Computed values

coincidence interface of tetragonal MoSi2(110) with N-terminated WC-type TaN(0001), matched at 4:9 surface cells, rotated by 0.1°, TaN strained by 2.8% and 2.5%
functional: r2SCAN
remark: not checked against measurements; an idealized interface
work of cleaving inside the MoSi2, leaving its interfacial layer attached: 4.00 J m⁻²